* Ti₂MnIr₂CuGa₂ (P-4m2): rev-vdW-DF2 density of states within about 0.4 eV of the Fermi level 0.380 states/eV per atom
* Hf₃Zr₂TiAg₆ (Cmm2): GGA-PBEsol density of states within about 0.4 eV of the Fermi level 0.543 states/eV per atom, shear modulus (Hill average) 56.75 GPa, Young's modulus (Hill average) 148.4 GPa, highest zone-centre vibration of the computed cell 225.5 cm⁻¹, energy of mixing from HfZrAg2 and HfTiAg2 in the P4mm structure 7.827 meV/atom, Poisson's ratio (Hill average) 0.307
* Sr₂Pd₄PAs₃ (P-4m2), neutral Pd-on-As antisite (4-fold site), 40-atom cell: AM05 density of states within about 0.4 eV of the Fermi level 0.539 states/eV per atom
* LaPdGa4 (Cmcm): r²SCAN density of states within about 0.4 eV of the Fermi level 0.307 states/eV per atom
* Mg3RhAg2 (P4/mmm), Au substituting for Mg (13-fold site), 1 in 12: LDA density of states within about 0.4 eV of the Fermi level 0.327 states/eV per atom
* Ba₂SrRu₃O₉ (R-3m): MS1 density of states within about 0.4 eV of the Fermi level 0.580 states/eV per atom
* Cu3Au-type VIr₃, Zr at the vanadium position, 25% Zr: r²SCAN density of states within about 0.4 eV of the Fermi level 0.525 states/eV per atom
* WPt₆Ni (P4/mmm): HISS density of states within about 0.4 eV of the Fermi level 0.386 states/eV per atom, spin polarisation near the Fermi level -22.47 %, largest spin moment on one atom 0.989 μB
* MoSi₇C₈ (I-4m2), B at the Si position (site 1 of 2), 1 in 14: LDA density of states within about 0.4 eV of the Fermi level 0.214 states/eV per atom, spin polarisation near the Fermi level 2.50 %, net spin moment of the cell 1.471 μB, largest spin moment on one atom 0.628 μB
* Pt₃Pd₁₃ (Amm2), Zn at the Pd position (site 2 of 7), 1 in 26: r2SCAN+SOC density of states within about 0.4 eV of the Fermi level 1.419 states/eV per atom
* YHfPt₆ (P4/mmm), neutral Pt vacancy defect (next to 8 Pt and 4 Y), 32-atom cell: r²SCAN density of states within about 0.4 eV of the Fermi level 0.466 states/eV per atom
* Pd₅SnSe (P4/mmm), neutral Sn-on-Pd antisite (11-fold site), 28-atom cell: GGA-PBEsol density of states within about 0.4 eV of the Fermi level 0.520 states/eV per atom
* Ta₅Ti₃C₈ (R3m), P at the C position (site 2 of 8), 4.17% P: r²SCAN density of states within about 0.4 eV of the Fermi level 0.286 states/eV per atom
* Mg₂LaAg (F-43m): r2SCAN-L density of states within about 0.4 eV of the Fermi level 0.617 states/eV per atom
* Ag₅Cu₆Al (Cm), neutral Ag-on-Cu antisite (site 1 of 6), 36-atom cell: HSE (remark: doubtful) density of states within about 0.4 eV of the Fermi level 0.212 states/eV per atom
* MoIr3 (P63/mmc), In substituting for Mo, 16.7% In: r²SCAN density of states within about 0.4 eV of the Fermi level 0.496 states/eV per atom
* Ta₂Sn₄Pt₂PSe₁₅ (Pm), middle pair: r2SCAN+rVV10 density of states within about 0.4 eV of the Fermi level 0.263 states/eV per atom, interaction energy of the pair (negative for attraction) -0.250 eV
* ZrTa₃Ir₄Si₄ (Pm), neutral Ir vacancy defect (site 3 of 4), 24-atom cell: HSE density of states within about 0.4 eV of the Fermi level 0.305 states/eV per atom
* Ni₆SiS₂ (I4mm): r²SCAN density of states within about 0.4 eV of the Fermi level 0.609 states/eV per atom
* VW₃Se₈ (Pmm2): rev-vdW-DF2 density of states within about 0.4 eV of the Fermi level 0.349 states/eV per atom
* Ta₃WAl₁₂ (Immm): vdW-DF3-opt1 density of states within about 0.4 eV of the Fermi level 0.282 states/eV per atom
* Zr₅P₂Se₄ (C2/m), neutral P-on-Zr antisite (site 3 of 3), 33-atom cell: HSE06+D3(BJ) density of states within about 0.4 eV of the Fermi level 0.254 states/eV per atom
* TiNiP (Pnma), Al at the Ni position, 1 in 8: HISS density of states within about 0.4 eV of the Fermi level 0.378 states/eV per atom
* TaNbMo₄P₆ (P-6m2): HSE12s density of states within about 0.4 eV of the Fermi level 0.368 states/eV per atom